First-principles data

Co(acac) adsorbed on Co/Si-terminated CoSi2(110), acac: acetylacetonate
functional: rev-vdW-DF2
longest C–O bond in the adsorbed species: 1.44 Å
intramolecular Co–C bond length of the adsorbed species: 2.10 Å